formula, symmetry, system, theory, remark, result
Mg4GeTe3S2, Cm, -, LAK, -, electron effective mass 0.36 m_e
Mg4SSe3, Pm-3m, -0.5% uniaxial strain along [001], vdW-DF2, -, "energy relative to the unstrained cell 0.142 meV/atom; uniaxial stress, positive in tension -0.419 GPa"
tetragonal Ga₄C₂SSe, "I4̄, #82", -, DFT-r2SCAN, doubtful: two programs disagree under PBEsol, formation energy -0.2 eV/atom
Ba2Te2SeS, P1, "+2.4% biaxial strain in the (001) plane, other dimensions held", TASK, -, computed smallest direct gap 1.477 eV
Pt2Pd2Cd, Immm, -, DFT-HSE06, -, density of states within about 0.4 eV of the Fermi level 0.627 states/eV per atom
monoclinic Ag₁₀InSn, "C2/m, #12", -, DFT-HSE06, -, formation energy 0.0 eV/atom
ZnHg4Se5, I-4m2, -, optPBE-vdW, -, volume 30 Å³/atom
tetragonal CuZn₂GaTe₄, "I4̄2m, #121", -, r2SCAN+D3(BJ)-ATM, -, volume 28 Å³/atom
orthorhombic LaAuSe₂, "Pnnm, #58", -4.5% (010) biaxial strain, DFT-PBEsol, -, lowest optical phonon at the zone centre (negative if imaginary) -28.51 cm⁻¹
monoclinic Rb₂SrPb₂Se₄, "C2/m, #12", -, DFT-PBEsol, -, hole mass (harmonic mean over directions) 0.944 m_e; shear modulus (Hill average) 9.22 GPa; Young's modulus (Hill average) 23.87 GPa; highest zone-centre vibration of the computed cell 176.6 cm⁻¹; Poisson's ratio (Hill average) 0.295; longitudinal speed of sound in a polycrystal 2.414 km/s
orthorhombic AgInAu, "Ima2, #46", -, DFT (LDA), -, density of states within about 0.2 eV of the Fermi level 0.263 states/eV per atom
rhombohedral CdRhF₆, "R3̄, #148", at the lattice parameters of HgRhF₆, DFT-HSE06, -, computed band gap 2.2 eV
monoclinic Rb₂SrCd₂S₄, "C2/m, #12", -, DFT-r2SCAN, doubtful, hole mass (harmonic mean over directions) 1.172 m_e
orthorhombic Sc₄CS₃, "Cmmm, #65", -, DFT-HSE06, -, volume 16 Å³/atom
Pd2Cd3, P-3m1, -, WC, -, density of states within about 0.2 eV of the Fermi level 0.381 states/eV per atom
trigonal Rh₃Mg₂In, "P3̄m1, #164", -, MS1, -, formation energy -0.5 eV/atom
monoclinic BaSr₂CaSe₄, "P2/m, #10", uniaxial strain ∥ [100]: -1%, DFT-HSE06, -, longest distance from Sr to its first shell of neighbours 3.197 Å; mean transverse strain 0.268 %
Co2GaGe, Fm-3m, +3% biaxial strain in the (001) plane, DFT-HSE06, -, volume 12 Å³/atom
tetragonal Nb₈Hf, "I4/mmm, #139", -, DFT-HSE06, -, volume 18 Å³/atom
tetragonal Cd₂GeSe₄, "I4̄, #82", -, SCAN, -, electron effective mass 0.14 m_e
orthorhombic LaZnGe, "Imma, #74", -, MACE-MPA-0 (machine-learned potential), -, formation energy -0.6 eV/atom
MgZn3Te4, P3m1, -, BLYP, -, volume 33 Å³/atom
Hg3SSe2, P3m1, -1.6% uniaxial strain along [11-20], DFT-r2SCAN, without LO-TO splitting, highest zone-center phonon 266 cm-1
orthorhombic BaAg₂P₄, "Fddd, #70", -, DFT-PBEsol, -, shear modulus (Hill average) 11.53 GPa; Young's modulus (Hill average) 31.77 GPa; Poisson's ratio (Hill average) 0.378; longitudinal speed of sound in a polycrystal 3.361 km/s; transverse speed of sound in a polycrystal 1.487 km/s; elastic Debye temperature 179.1 K